Simulation summary

gaseous BMe2(CH2Ph)⁻, doublet, rearranged, anion of: (benzyl)dimethylborane
functional: ωB97X-D3(BJ)
remark: the ion is at best metastable
minimum interatomic separation between B and C: 1.570 Å